First-principles data

* SnGe$_{12}$Si$_3$ [Pm]: DFT-HSE06 calculated max. energy gap near E$_F$ 0.652 eV, calculated HOMO-LUMO energy gap ΔE$_{HL}$ 0.652 eV
* rhombohedral KNbO3 [R3m], neutral O vacancy, 35-atom cell: DFT-r2SCAN calculated max. energy gap near E$_F$ 2.102 eV, calculated HOMO-LUMO energy gap ΔE$_{HL}$ 0.000 eV